Calculated properties

r²SCAN+U gives Li2FeSiO4 (P21/m) a largest atomic moment of 3.40 μB, a magnetisation of 0.00 T and a lead of parallel spins over the best other order of -13 meV per magnetic atom.

r²SCAN predicts that intermetallic FeCo₅Pt₂ (P4/mmm, no. 123) has a largest atomic moment of 3.19 μB, a size of the spin polarisation at Fermi level of 66 % and a lead of parallel spins over the best other order of 86 meV per magnetic atom.

r²SCAN+U predicts that the bismuth nickel iron oxide Bi₂NiFeO₆ (Pc, no. 7) has a largest atomic moment of 3.49 μB and a lead of parallel spins over the best other order of -12 meV per magnetic atom.

r²SCAN+U predicts that Li5Fe3Ga2O10 (Pm) has a largest atomic moment of 3.72 μB and a lead of parallel spins over the best other order of -231.4 meV per magnetic atom.

r²SCAN predicts that the nickel titanium nitride NiTi₂N₃ (C2/m, no. 12) has a largest atomic moment of 0.87 μB, a magnetisation of 0.00 T and a lead of parallel spins over the best other order of -4 meV per magnetic atom.

r²SCAN+U gives Ca5Mn2O7 (Immm) a largest atomic moment of 4.27 μB, a magnetisation of 0.00 T and a lead of parallel spins over the best other order of -16 meV per magnetic atom.

GGA-PBE gives the potassium chromium oxide KCr₂O₄ (C2/m, no. 12) a largest atomic moment of 2.06 μB, a magnetisation of 0.62 T, a size of the spin polarisation at Fermi level of 100 % and a lead of parallel spins over the best other order of 0.0 meV per magnetic atom.

r²SCAN+rVV10 predicts that the magnesium manganese germanide Mg₈Mn₂Ge₅ (I4/m, no. 87) has a largest atomic moment of 4.11 μB, a magnetisation of 0.00 T and a lead of parallel spins over the best other order of -180 meV per magnetic atom.

r²SCAN gives As1 Mn4 Na1 S3 (P4mm, no. 99) a largest atomic moment of 3.97 μB, a magnetisation of 0.00 T and a lead of parallel spins over the best other order of -413 meV per magnetic atom.

r²SCAN+U gives the strontium iron osmium oxide Sr₂FeOsO₆ (P4/m, no. 83) a largest atomic moment of 3.90 μB and a magnetisation of 0.00 T.

r²SCAN gives intermetallic Sc₂MnCo₂Ni (C2/m, no. 12) a largest atomic moment of 3.12 μB, a magnetisation of 0.66 T, a size of the spin polarisation at Fermi level of 37 % and a lead of parallel spins over the best other order of 57 meV per magnetic atom.

r²SCAN+U+rVV10 predicts that Tl6VI8 (I4/mmm) (remark: the magnetic order is undecided) has a largest atomic moment of 2.65 μB, a magnetisation of 0.06 T and a lead of parallel spins over the best other order of 0.0 meV per magnetic atom.

r²SCAN gives the manganese iridium germanide Mn₂IrGe (I-4m2, no. 119) a largest atomic moment of 3.64 μB, a magnetisation of 0.00 T, a size of the spin polarisation at Fermi level of 0.0 % and a lead of parallel spins over the best other order of -233 meV per magnetic atom.

r²SCAN+U gives the strontium iron molybdenum oxide Sr₄Fe₃MoO₁₂ (C2/m, no. 12) a largest atomic moment of 3.94 μB.

r²SCAN predicts that the copper palladium fluoride CuPdF₆ (P-1, no. 2) has a largest atomic moment of 0.80 μB, a magnetisation of 0.12 T and a lead of parallel spins over the best other order of 3 meV per magnetic atom.

r²SCAN predicts that Li2 Mn1 Se1 Te1 (R3m, no. 160) has a largest atomic moment of 4.34 μB, a magnetisation of 0.00 T and a lead of parallel spins over the best other order of -48 meV per magnetic atom.